Calculations on Li2AlGaTe2Se2 [P1] with PBEsol yield a density of 4.163 g cm⁻³, a ⟨dNN⟩ of 2.503 Å, a unit-cell parameter a of 7.066 Å, a cell parameter along the b axis of 7.067 Å, a cell length c of 8.651 Å and an avg. distance from Te to its 4 NNs of 2.667 Å.
Calculations on Na3LiH4Se4 [P2] with PBEsol yield a density of 2.434 g cm⁻³, a ⟨dNN⟩ of 1.933 Å, a unit-cell parameter a of 6.163 Å, a cell parameter along the b axis of 6.075 Å, a cell length c of 7.266 Å and a β (conventional cell) of 96.91 deg.
With r²SCAN, we obtain for trigonal hafnium zirconium ruthenium carbide Hf2ZrRu9C3 [P-3m1, #164] a density of 11.49 g cm⁻³, a ⟨dNN⟩ of 2.199 Å, a unit-cell parameter a of 5.747 Å, a cell length c of 7.043 Å, an avg. distance from Hf to its 12 NNs of 2.872 Å and an avg. distance from Zr to its 12 NNs of 2.878 Å.
With r²SCAN, we obtain for Ca3SiN3 [R-3] a density of 2.926 g cm⁻³, a ⟨dNN⟩ of 2.048 Å, a unit-cell parameter a of 9.064 Å, a cell length c of 9.109 Å and an avg. distance from Si to its 3 NNs of 1.775 Å.
With rev-vdW-DF2, we obtain for monoclinic Sb2Se5 [C2/m, #12] a density of 4.927 g cm⁻³, a cell parameter along the b axis of 3.843 Å, a β (conventional cell) of 102.7 deg and an avg. distance from Se to its 2 NNs of 2.680 Å.
Calculations on cubic Pu4SbP3 [Pm-3m, #221] with PBEsol yield a density of 10.41 g cm⁻³, a ⟨dNN⟩ of 2.874 Å, a unit-cell parameter a of 5.748 Å, an avg. distance from Sb to its 6 NNs of 2.874 Å and an avg. distance from P to its 6 NNs of 2.874 Å.
Calculations on InCuHfS3 [P21/m] with r²SCAN yield a density of 5.726 g cm⁻³, a ⟨dNN⟩ of 2.524 Å, a unit-cell parameter a of 8.506 Å, a cell parameter along the b axis of 3.694 Å, a cell length c of 8.949 Å and a β (conventional cell) of 110.8 deg.
Calculations on monoclinic Zn4SnSiGe2P8 [Cm, #8] with r²SCAN yield a density of 4.069 g cm⁻³, a ⟨dNN⟩ of 2.302 Å, a unit-cell parameter a of 13.37 Å, a cell parameter along the b axis of 7.742 Å, a cell length c of 7.724 Å and a β (conventional cell) of 125.1 deg.
With HSE06, we obtain for trigonal Cd2Hg4S5Te [P3, #143] a density of 6.662 g cm⁻³, a ⟨dNN⟩ of 2.586 Å, a unit-cell parameter a of 7.378 Å, a cell length c of 6.953 Å and an avg. distance from Hg to its 4 NNs of 2.613 Å.
With HSE06, we obtain for B8C4SeS3 [C2] a density of 3.590 g cm⁻³, a ⟨dNN⟩ of 1.725 Å, a unit-cell parameter a of 5.899 Å, a cell parameter along the b axis of 8.235 Å, a cell length c of 5.898 Å and a β (conventional cell) of 90.00 deg.
Calculations on tetragonal iron sulfide Fe5S4 [I4/m, #87] with PBEsol yield a density of 6.231 g cm⁻³, a ⟨dNN⟩ of 2.134 Å, a unit-cell parameter a of 8.068 Å, a cell length c of 3.337 Å and an avg. distance from Fe to its 7 NNs of 2.358 Å.
With PBEsol, we obtain for monoclinic calcium cobalt germanide Ca2Co5Ge4 [C2/m, #12] a density of 6.390 g cm⁻³, a ⟨dNN⟩ of 2.387 Å, a unit-cell parameter a of 11.85 Å, a cell parameter along the b axis of 3.907 Å, a cell length c of 8.458 Å and a β (conventional cell) of 118.0 deg.